Formula; Space group; System; Functional; Remark; Result
IrO2; P42/mnm; Be_{Ir}; PBEsol on r2SCAN geometries; not checked against measurements; solution energy of Be relative to bulk Be and bulk Ir -2.48 eV
clean tantalum (110) surface; -; ordered monolayer of the amine C6H7N (R-NH2 → RNH2*, R = phenyl), grafting density 4.35 molecules/nm², 2 per simulation cell; rev-vdW-DF2; "this kind of calculation missed its lab check; not every molecule is bonded to the surface; a ring has leant over, and binds through its carbons"; monolayer thickness (top atom of the uncoated surface to top atom of the molecules, excluding H) 4.6 Å
the gas-phase protolysis WO(OH)3F + H2O → WO(OH)4 + HF; -; -; PW6B95-D3(BJ)//ωB97X-D3(BJ); the same calculation in ωB97M-V missed its lab check on transition metals' reaction enthalpies; ΔH_rxn at 298 K 47.0 kJ/mol
reaction IrCp(CO)2* → Ir(cyclo[CCHCHCHCH])(CO)2* + H* on Ir(211) precovered with 7.7 O per nm²; -; 1.82 nm² surface supercell; harmonic transition-state theory on rev-vdW-DF2; "this method missed its lab check on clean surfaces' barriers; an adsorbed state may be short-lived; may be too fast, as any rise to the separated fragments isn't counted; further bonds break past the saddle"; "log₁₀ of the forward rate constant kf (s⁻¹) at 200 °C 7.5; log₁₀ of the forward rate constant kf (s⁻¹) at 300 °C 8.5; log₁₀ of the forward rate constant kf (s⁻¹) at 400 °C 9.3"
(10-10) surface of AlN with one NH2 group bound to each outermost aluminum atom and one hydrogen atom to each outermost nitrogen atom; -; Cl atom (bonded to Al) of intact adsorbed AlCl3, surface coverage 1.08 nm⁻²; HSE06 ΔSCF on r2SCAN+rVV10 geometries; its lab check passed, but had no case like this; binding energy Eb of the chlorine 2p3/2 level with respect to the vacuum level of the surface without adsorbates (calibrated to one measured line) 202.16 eV
gaseous Mo(NtBu)Br; -; name: bromo(tert-butylimido)molybdenum; binary-encounter-Bethe (BEB) theory on G0W0 levels//ωB97X-D3(BJ); not checked against measurements; "k_ion (Maxwellian electrons, kBT = 2 eV) 9.4e-16 m³/s; k_ion (Maxwellian electrons, kBT = 3 eV) 6.6e-15 m³/s; k_ion (Maxwellian electrons, kBT = 5 eV) 3.8e-14 m³/s; k_ion (Maxwellian electrons, kBT = 10 eV) 1.8e-13 m³/s"
H-covered InN(0001); -; "reaction SiH2Cl2(g) + H* → SiH2Cl* + HCl(g) (exchange with a surface group; the molecule's Cl atom bonds to the surface group's H atom, and the rest of the molecule stays on the surface) at a surface In atom, H on three top atoms in four, 1.30 nm² cell"; rev-vdW-DF2//r2SCAN+rVV10; "not checked against measurements; other bonds change too"; "reaction energy after desorption of the gaseous product, relative to the separated reactants 0.47 eV; energy change from separated reactants to products still adsorbed on the surface -0.22 eV; energy cost of desorbing the gaseous product from the surface 0.69 eV"
TiC; Fm-3m; vanadium interstitial migration; r²SCAN; -; "net atomic charge of V from Bader analysis, lowest-energy state 1.13 e; m_V, lowest-energy state 0 Bohr magnetons; defect relaxation volume in the ground state 21.6 Å³; nearest vanadium-carbon separation in the lowest-energy state 1.87 Å; nearest vanadium-titanium separation in the lowest-energy state 2.27 Å"
SiH4* + F* → SiH3* + HF* on Ru(0001) predosed to 11.8 F per nm²; -; 1.02 nm² surface supercell; RPBE//rev-vdW-DF2; "the barrier may be too high, as the path starts above the reactants' lowest state; only an estimate, as no saddle converged"; reaction barrier referenced to the separately adsorbed reactants 1.72 eV
non-crystalline In–Ga–Zn oxide with [In]:[Ga]:[Zn] = 1:3:2; -; "Ga atom (bonded to 4 O; 2.96 Å from the defect) at an O vacancy holding one H (charge +1; as H on metal; the missing O was bonded to 2 Ga and 2 Zn; nearest metals Zn at 1.7 Å, Ga at 1.9 Å, Ga at 2.3 Å, Zn at 2.4 Å and Ga at 3.4 Å)"; HSE06 on r2SCAN geometries; "such values missed their lab check; a learned potential made the glass"; ⁷¹Ga QCC (C_Q) -19.5 MHz
amorphous Si36O75H6 cell representing SiO2 with one OH per six silicon atoms; -; one Cl2 molecule, most stable location in one simulation box, center-to-nearest-atom distance in undisturbed glass: 3.23 Å, shortest contact: Cl···H 2.95 Å; r2SCAN on r2SCAN+rVV10 geometries; "not checked against measurements; the glass is a bond-switching model"; insertion energy (from the gas phase, negative when bound) -0.21 eV
elementary step CH3CH2I* → C2H5* + I* over Mo(110) in the presence of 1.7 adsorbed PhEt molecules per nm²; -; 1.75 nm² cell, PhEt: ethylbenzene; harmonic transition-state theory on rev-vdW-DF2; "this method missed its lab check on clean surfaces' barriers; a structure isn't fully relaxed; the search may have missed a lower arrangement of the layer; any barrier to entering the layer is left out"; log₁₀ of the reaction probability per gas-surface collision at 300 °C, without blocking by the layer 0.0
O_N at the 180° (11-20) domain wall in wurtzite GaN; -; armchair-type IDB, defect with net charge +1e, defect coverage of one per 114 Å², planar wall displacement; PBEsol on r2SCAN+rVV10 geometries; not checked against measurements; ΔE‡ for motion of the undefected domain wall, same area of wall 2.176 eV
added Ta atom in a-Ta50Si20N30; -; relaxation started from the biggest holes in the network, averaged over sites; PBEsol on r2SCAN geometries; "not checked against measurements; a learned potential made the glass; an estimate, as the glass settled further at some sites"; solution energy referenced to bulk Ta 0.02 eV
substitutional F replacing O at the monoclinic HfO2 (101) twin boundary; -; substituting on the most open O site, charge +1, one solute atom per 0.82 nm²; r²SCAN; "not checked against measurements; no finite-size charge correction"; segregation energy relative to a substitutional site in bulk HfO2 (negative = favorable segregation) 0.22 eV
clean (100) surface of TiN; -; "C atom (in C9H24N3Zr; bonded to 2 H, N and C; C-N 1.45 Å, C-C 1.53 Å; one of 2 alike) of the adsorbed product of the step Zr(NEtMe)4 → Zr(NEtMe)3* + NEtMe*, surface coverage 0.86 nm⁻²"; r2SCAN on r2SCAN+rVV10 geometries; the product may have lower forms; "ground-state QTAIM charge of C 0.42 e; initial-state C 1s CLS range over like atoms (max − min) 0.23 eV"
antipolar orthorhombic (Pbca) HfO2 with Y on 6.25% of the cation sites and compensating vacancies on 1.56% of the O sites; -; clamped to the polar phase's (111) plane at +3% biaxial strain, in its own lowest orientation, one quasi-random Hf30Y2O63 cell; r²SCAN; not checked against measurements; "pseudocubic short-axis length 5.126 Å; pseudocubic lattice parameter bpc, with apc ≤ bpc ≤ cpc 5.141 Å; max(apc, bpc, cpc) 5.297 Å"
gaseous In(iPr)3; -; name: triisopropylindium; binary-encounter-Bethe (BEB) theory on G0W0 levels//ωB97X-D3(BJ); this method missed its lab check; maximum total electron-impact ionization cross section 32.7 Å²
rutile SnO2; P42/mnm; Zn on Sn's site, charge +1, spin 3/2, about Cs symmetry, nucleus: Sn with 6 O at 2.01 to 2.15 Å, 2.15 Å from the atom with the most spin, mean of 2 alike; HSE06; "a lower, rearranged state exists; the isotropic part lacks core polarization"; "smallest-magnitude principal value of the ¹¹⁹Sn hyperfine tensor 48.3 MHz; intermediate-magnitude principal value of the ¹¹⁹Sn hyperfine tensor 49.5 MHz; A(¹¹⁹Sn) principal value (largest in magnitude) 54.4 MHz"
aqueous conversion of [Sc(C6H4O2)(H2O)4]⁺ (octahedral, singlet, ligand bound by 2 phenolic O) to [Sc(C6H5O2)(OH)(H2O)3]⁺ (octahedral, singlet, ligand bound by 1 phenolic O and 1 phenolic OH, protonated at coordinated phenolic O); -; "balanced by liquid water; ligand, in any protonation state: catecholate"; PBE0-D3(BJ)/SMD//B3LYP-D4 with no outer waters; not checked against measurements; standard Gibbs free energy change at 25 °C 16.8 kJ/mol
adsorbate-free Si0.75Ge0.25(001)-2×1; -; band of the antisymmetric P-H stretch of PH2 bonded to Si (one mode per cell) at the reacting site after the step PH3(g) → PH2* + H* (at the two atoms of one dimer (bare Si and bare Si)), 2.4 nm² supercell; r2SCAN+rVV10; "not checked against measurements; the product may have lower forms"; per-cell infrared absorption intensity for light polarized normal to the surface 3.1 km/mol
vacancy-compensated Mg-doped Pca2₁ Hf0.25Zr0.75O2, Mg on 3.12% of cation sites and vacancies on 1.56% of O sites; -; cell and ions relaxed to zero stress, single Zr24Hf7MgO63 SQS cell; LDA; not checked against measurements; theoretical energy band gap (counting any defect levels) 3.57 eV
amorphous ternary oxide containing indium and zinc in a mole ratio of 1 to 2; -; Zn atom (bonded to 4 O at 1.90 to 1.99 Å) (the lower in coupling of 2 such), sample 5, generated by quenching, no defect introduced; r2SCAN with semicore states; "such values missed their lab check; a learned potential made the glass"; QCC C_Q for Zn-67 13.3 MHz
non-crystalline In–Ga–Zn oxide with [In]:[Ga]:[Zn] = 1:4:1; -; O atom (of those within 4 Å) whose 1s level changes most at an O vacancy (charge +2); r2SCAN ΔSCF; "not checked against measurements; a learned potential made the glass; most sites include a lasting rearrangement of the glass"; site-to-site variation (1σ) in the O 1s core-level shift across 34 sites 0.50 eV
Ti2AlN; P63/mmc; Cl bound to the Al vacancy; r²SCAN; not checked against measurements; "base-10 logarithm of the number of vacancies per host atom needed to bind half of the chlorine atoms at 100 °C -51.5; base-10 logarithm of the number of vacancies per host atom needed to bind half of the chlorine atoms at 400 °C -29.1; base-10 logarithm of the number of vacancies per host atom needed to bind half of the chlorine atoms at 800 °C -18.7"
Au on Si's site with added H near the interface of SiO2 on Si0.75Ge0.25(001) strained to Si; -; within Si0.75Ge0.25, 3.6 Å from interface no. 1; HISS; "one site in one model; shallow levels aren't counted"; "stable defect charge at EF − EV = 0, with EV that of Si0.75Ge0.25 0.00 e; stable charge q at the Si0.75Ge0.25 conduction-band edge Fermi level position -2 e"
Ta2N; P-31m; Ar bound to the N vacancy, the lowest of the inequivalent N sites, Ar next to 4 Ta and 2 N, host Ta displaced off the lattice sites, including the vacancy's formation, Ar taken from Ar gas, removed N referred to the pure element; r2SCAN+rVV10 on rescaled r2SCAN geometries; not checked against measurements; "solution energy E_sol excluding zero-point energy 13.97 eV; solution energy E_sol with r²SCAN ZPE 14.02 eV"
reaction of OH⁻ with the SiGe oxide model cluster Ge(OH)3-OSiH3 in water that breaks the Ge–O bond; -; no extra explicit H2O, [etchant] = 1 M, associative mechanism; LC-ωPBE-D3(BJ)/SMD//B3LYP-D4; "this method missed its lab check; with so few waters the barrier may be far off"; "Gibbs free energy of activation ΔG‡ at 25 °C for the greatest climb from the reactants or any previously reached minimum 44.7 kJ/mol; log10(k_Eyring/s⁻¹) per bond at 25 °C with 1 mol/L etchant 5.0"
gaseous Ru(iPrCp)2; -; name: bis(isopropylcyclopentadienyl)ruthenium; binary-encounter-Bethe (BEB) theory on G0W0 levels//ωB97X-D3(BJ); not checked against measurements; "electron-impact TICS at 8 eV 0.412 Å²; electron-impact TICS at 10 eV 2.27 Å²; electron-impact TICS at 12 eV 4.64 Å²; electron-impact TICS at 15 eV 10.4 Å²; electron-impact TICS at 20 eV 21.2 Å²; electron-impact TICS at 30 eV 36.3 Å²"
SiH2Cl2 adsorbed on Si-terminated Mo3Si(110) precovered with 3.7 PF3 per nm²; -; 1.35 nm² cell; rev-vdW-DF2; "this method missed its lab check on clean surfaces; the layer rearranges into a higher form than its reference, and a lower one may exist; an adsorbed state may be short-lived"; "adsorption energy ΔE_ads (exothermic negative) -0.74 eV; ΔE_ads relative to the clean surface (positive = weaker adsorption) 0.82 eV"
RuAl(110) slab with one Sb atom substituted at the Al site 2.1 Å below its Al/Ru-terminated surface; -; -; BEEF-vdW on rescaled rev-vdW-DF2 geometries; the same calculation in rev-vdW-DF2 missed its lab check on pure metals; "substitutional incorporation energy (Sb source: gaseous SbH3 minus 3/2 H2, Al sink: crystalline Al) -0.21 eV; segregation energy relative to the equivalent site 4.2 Å below the surface (negative if this site is favored) 0.03 eV"
the aqueous cleavage of the Hf-O bond of Hf(OH)3-OSi(OH)3 (a cluster model of a silicate of Hf) by HF; -; 3 further explicit waters, etchant at 1 mol/L, a path on which the metal first binds the new group; ωB97M-V/C-PCM//B3LYP-D4; "this method missed its lab check; the change with temperature is unreliable; the metal has fewer neighbors than in many solids, so may react far more easily than its film; the metal may hold too few waters; ωB97M-V's barriers on metals are below measured ones; forms with a further bridge, which can be much lower, were left out"; log10(k_Eyring/s⁻¹) per bond at 80 °C with 1 mol/L etchant 4.9